Simulation summary

When a (11-22)-oriented Au8Ge8LaSc7 surface (P3m1) is calculated with DFT (r2SCAN), the γ_surf is 1.2 J m-2.
When O10Si2SnSr2Zr (P2_1/c) is calculated with hybrid DFT (HSE06), the clamped-ion dielectric permittivity ε(∞) is 3.17, the lowest optical phonon frequency ω_opt(Γ) is 39 cm-1 and the highest phonon frequency at Γ with the non-analytical term correction is 988 cm-1.
We ran DFT (PBEsol) on Pt10Rh23Ta7 (P-6m2) and found that its elastic shear modulus is 126 GPa and its Young's modulus is 330 GPa.
We ran DFT (r2SCAN) on Zr3TiO8 (I-42m) and found that its ρ_calc is 5.61 g/cm³, its signed distance to the hull of all other phases (positive above) is 22 meV per atom and its cohesive energy of the solid is 7.32 eV per atom.
We ran DFT (r2SCAN) on InLuN2Zr2 (P6_3/mmc) and found that its volume is 16 Å³ per atom.
When BeTe (P6_3mc) is calculated with DFT (r2SCAN), the volume is 23 Å³ per atom.
When C2LaN4Na (I422) is calculated with an estimate of Ce³⁺'s light (r2SCAN+U ΔSCF and a learned potential's force constants), the estimated Stokes shift for trivalent cerium is 0.17 eV and the estimated spectral width of each of the two luminescence bands of trivalent cerium at 300 K is 168 meV.
When BiPd12Y3 (P4/mmm) is calculated with DFT (r2SCAN), the ρ_calc is 10.58 g/cm³, the signed distance to the hull of all other phases (positive above) is 1 meV per atom, the cohesive energy of the solid is 4.71 eV per atom and the DOS(E_F) is 0.29 per eV per atom.
When a (0 0 1)-oriented HfNb3Se2 surface (C2/m) is calculated with r2SCAN+rVV10, the vacuum work function is 3.4 eV.
When Gd2CrSiO8 (I-4m2) is calculated with DFT (r2SCAN), the formation energy per atom is -3.0 eV per atom.
When orthorhombic CuGeO3 (Pmma) (compare: mixture) is calculated with RPBE against the same mixture relaxed again, the RPBE energy relative to the mixture of competing phases is -60 meV per atom.
We ran DFT (LDA) on a (20-21)-oriented SiTcTi surface (P-62m) and found that its γ_surf is 3.0 J m-2.
We ran RPBE on a (1 0 2)-oriented stannite-type Cu2GeHgTe4 surface and found that its E_ad of H using RPBE is -0.24 eV.
We ran r2SCAN+rVV10 on a (0 0 1)-oriented Ga4Ge2KPt surface (P4/mmm) and found that its γ_surf is 0.6 J m-2.
When Sr13YCu27PdO28 (P1) is calculated with B3LYP, the calculated band gap E_g is 2.7 eV.
We ran r2SCAN with spin-orbit coupling on Bi2O6Te (P2_12_12_1) and found that its r2SCAN spin splitting at the valence band maximum is 4 meV, its r2SCAN spin splitting at the conduction band minimum is 307 meV, its r²SCAN linear spin-splitting constant α_CBM is 1.71 eV Å, its Rashba contribution to the spin texture at the conduction band edge (r2SCAN) is 0.00 % and its single-axis share of the spin texture at the conduction band minimum in r²SCAN is 100 %.